Q: What does LDA give for a neutral Te interstitial (Teᵢ) in As₂Te₅ in C2/m (Te-rich case, periodic cell with 35 atoms) (remark: doubtful: it includes the strain energy of another functional's geometry)?
A: The E_form is 0.81 eV.

Task: estimate the HSE06 result for the (010) surface of Ta3W2Mo3 in Immm (11.2 Å film).
Answer: work function φ 4.82 eV

Task: estimate the PBEsol result for the (010) surface of ScPd6Ga2 in C2/m (9.0 Å film).
Answer: near-Fermi-level density of states (DOS, window half-width ≈ 0.2 eV) 0.499 states/eV per atom

Task: estimate the r²SCAN result for Cr substituting for Fe in CaMnFeSi2 in I-4m2 (1 in 5).
Answer: substitution energy E_sub 0.31 eV

Q: What does HSE06 give for Nb₃Mo₃CN₅ in P3m1?
A: The near-Fermi-level density of states (DOS, window half-width ≈ 0.4 eV) is 0.336 states/eV per atom.

Task: estimate the HSE06 result for a neutral Hg monovacancy (VHg) (site 1 of 4) in CdHg₄Se₃Te₂ in Cm (30-atom supercell).
Answer: calculated maximum gap around the Fermi energy 0.412 eV and calculated HOMO-LUMO gap 0.000 eV

Task: estimate the DD-RSH-CAM result for a Ge dopant on an As site (GeAs) in Rb₂NaAs in P6₃/mmc (1/8 substitution).
Answer: total spin moment per cell 3 μ_B

Q: What does r2SCAN+rVV10 give for an Y dopant on a Hf site (YHf) in Mg₂HfZrRh₄ in P4/mmm (1/4 substitution)?
A: The near-Fermi-level density of states (DOS, window half-width ≈ 0.4 eV) is 0.249 states/eV per atom.